Compound & Symmetry & System & Theory & Remark & Result \\
\hline
monoclinic ZrO2 & - & (Si(Zr) + F(i)) complex & r2SCAN & Si_Zr–F_i can rearrange into a lower defect; the host may rearrange around Si_Zr–F_i(+2); F_i(+1) can rearrange into a lower defect; F_i can rearrange into a lower defect & E_b for Si(Zr)• + F(i)• ⇌ (Si(Zr)-F(i))•• (positive = bound) 0.11 eV \\
monoclinic HfO2 & - & (Mg(Hf) + W(Hf)) complex & HSE06 & - & E_b for Mg(Hf)′′ + W(Hf)•• ⇌ (Mg(Hf)-W(Hf))× (positive = bound) 1.19 eV; E_b for Mg(Hf)′′ + W(Hf)• ⇌ (Mg(Hf)-W(Hf))′ (positive = bound) 0.69 eV; E_b for Mg(Hf)′′ + W(Hf)× ⇌ (Mg(Hf)-W(Hf))′′ (positive = bound) 0.16 eV; E_b for Mg(Hf)′′ + W(Hf)′ ⇌ (Mg(Hf)-W(Hf))′′′ (positive = bound) -0.29 eV \\
sapphire (Al2O3) & - & (C(O) + Cu(i)) complex & PBE0 & C_O–Cu_i(+8) may not be converged; C_O(+6) may not be converged; a level of C_O–Cu_i may be missing & E_b for C(O)•••••• + Cu(i)•• ⇌ (C(O)-Cu(i))•••••••• (positive = bound) -3.06 eV \\
HfZrO4 & Pc & Al on Zr's site next to a vacancy of O, an ordered alloy & PBE0 & - & E_b for Al(Zr)× + V(O)•• ⇌ (Al(Zr)-V(O))•• (positive = bound) 0.83 eV; E_b for Al(Zr)′ + V(O)•• ⇌ (Al(Zr)-V(O))• (positive = bound) 1.15 eV; E_b for Al(Zr)′ + V(O)• ⇌ (Al(Zr)-V(O))× (positive = bound) 0.78 eV; E_b for Al(Zr)′ + V(O)× ⇌ (Al(Zr)-V(O))′ (positive = bound) 0.28 eV; E_b for Al(Zr)′ + V(O)′′ ⇌ (Al(Zr)-V(O))′′′ (positive = bound) -0.43 eV \\
quartz (SiO2) & #154 & (O(i) + O(i)) complex & HSE06 & O_i–O_i(-3) is lower with its parts further apart; O_i–O_i(-3) may not be converged & E_b for E_F at the CBM (positive = bound) -4.95 eV \\
rutile GeO2 & P42/mnm & Si on Ge's site next to a vacancy of O & PBE0 & - & E_b for Si(Ge)× + V(O)•• ⇌ (Si(Ge)-V(O))•• (positive = bound) 0.25 eV; E_b for Si(Ge)× + V(O)× ⇌ (Si(Ge)-V(O))× (positive = bound) 0.12 eV \\
β-Si3N4 & - & (C(N) + O(N)) complex & HSE06 & the host may rearrange around O_N(0) & E_b for neutral defects (positive = bound) 2.89 eV \\
4H-SiC & #186 & (As(Si) + Ga(Si)) complex & HSE06 & - & E_b for E_F at the VBM (positive = bound) 0.23 eV; E_b for E_F at midgap (positive = bound) 0.46 eV; E_b for E_F at the CBM (positive = bound) 0.46 eV; E_b for neutral defects (positive = bound) 3.37 eV \\
beta-Ga2O3 & C2/m & S on O's site next to a vacancy of O & PBE0 & S_O–v_O(+6) may not be converged; the host may rearrange around S_O–v_O(+6); S_O(+4) may not be converged; the host may rearrange around S_O(+4) & E_b for S(O)•••• + V(O)•• ⇌ (S(O)-V(O))•••••• (positive = bound) -1.87 eV \\
wurtzite AlN & P63mc & Be on Al's site next to interstitial H & HSE06 & - & E_b for Be(Al)′ + H(i)• ⇌ (Be(Al)-H(i))× (positive = bound) 1.93 eV; E_b for Be(Al)′ + H(i)′ ⇌ (Be(Al)-H(i))′′ (positive = bound) -0.48 eV \\
wurtzite GaN & - & (Al(Ga) + Zn(Ga)) complex & r2SCAN & - & E_b for Al(Ga)× + Zn(Ga)× ⇌ (Al(Ga)-Zn(Ga))× (positive = bound) 0.00 eV; E_b for Al(Ga)× + Zn(Ga)′ ⇌ (Al(Ga)-Zn(Ga))′ (positive = bound) 0.03 eV \\
BN & F-43m & C on B's site next to C on N's site & HSE06 & - & E_b for E_F at the VBM (positive = bound) 0.85 eV; E_b for E_F at midgap (positive = bound) 2.07 eV; E_b for E_F at the CBM (positive = bound) 0.77 eV; E_b for neutral defects (positive = bound) 6.34 eV \\